First-principles data

When an O atom (bonded to 3 In; to 4 In without the defect; 2.57 Å from the defect) at two interstitial H from a split H2 (charge 0; as one H on metal and a hydroxyl; the metals nearest to either H are In at 1.9 Å, In at 2.1 Å, In at 2.6 Å, In at 2.6 Å and In at 3.1 Å) in a-In₂O₃ is calculated with r2SCAN meta-GGA (remark: not checked against measurements; a learned potential made the glass; includes a lasting rearrangement of the glass; with the core hole its sign may differ), the initial-state ΔBE(O 1s) vs. the O mean in the defect-free film is -0.10 eV and the initial-state ΔBE(O 1s) vs. the same atom without the defect is -0.63 eV.
We ran r2SCAN meta-GGA on an O atom (bonded to 3 In and 1 Ga; 3.57 Å from the defect) at interstitial H (charge +1; as a hydroxyl; nearest metals In at 2.6 Å, In at 2.6 Å, Ga at 2.6 Å, Ga at 2.7 Å and In at 3.0 Å) in a-InGaZnO (In:Ga:Zn = 3:2:1) (remark: not checked against measurements; a learned potential made the glass; without the cell's charged background, about 0.2 eV higher per unit of positive charge; with the core hole its sign may differ) and found that its initial-state ΔBE(O 1s) vs. the O mean in the defect-free film is 0.83 eV and its initial-state ΔBE(O 1s) vs. the same atom without the defect is 0.20 eV.